DFT results

formula	space group	system	functional	remark	result
K2GeH6	P-3m1	-	r2SCAN	without LO-TO splitting	top optical phonon 1710 cm-1
LaAgO	P4/nmm, No. 129	-	r2SCAN	-	volume 21 Å³/atom
TaW3Mo4	Pmmm, No. 47	+1.5% biaxial strain in the (100) plane, other dimensions held	PET-OMat-S (machine-learned potential)	-	energy relative to the unstrained cell 13.58 meV/atom; mean in-plane stress, positive in tension 8.638 GPa
LiSrAs	P63/mmc, No. 194	-	r2SCAN	-	computed band gap 1.6 eV
AlBP2	P-4m2, No. 115	-	HSE06	-	computed smallest direct gap 1.555 eV
Sr2CdAsSb	Cmc21, No. 36	+0.5% biaxial strain in the (010) plane	r2SCAN	-	volume 32 Å³/atom
TaVCrRu	P4mm, No. 99	-	HSE06	without LO-TO splitting	top optical phonon 366 cm-1
half-Heusler LaPtBi	F-43m, No. 216	-	HSE06	-	computed band gap 0.0 eV
Ti3RhPt2	P4/mmm	-	PBEsol	-	energy of formation -0.9 eV/atom
CsCl-type RhIn	-	-1.6% biaxial strain in the (110) plane	PET-OMat-S (machine-learned potential)	-	lowest optical phonon at the zone centre (negative if imaginary) 155.7 cm⁻¹
VCrIr3Ni3	P-6m2	-	mBEEF	-	density of states within about 0.2 eV of the Fermi level 0.841 states/eV per atom; spin polarisation near the Fermi level 36.62 %; largest spin moment on one atom 2.539 μB
LuSeF	P4/nmm	-	PET-MAD-S 1.6 (machine-learned potential)	-	energy of formation -3.1 eV/atom
Sc5InGaN7	R3m, No. 160	-	PBEsol	-	volume 11 Å³/atom
ordered Ba0.375Sr0.625Si2	Pm, No. 6	-	r2SCAN	-	energy of formation -0.4 eV/atom
ordered ZnSn0.5Ge0.5O3	R3, No. 146	-	SevenNet-0+D3(BJ) (machine-learned potential)	-	volume 11 Å³/atom
TiSnPtS6	R3	at 6 GPa	rVV10	without LO-TO splitting	top optical phonon 331 cm-1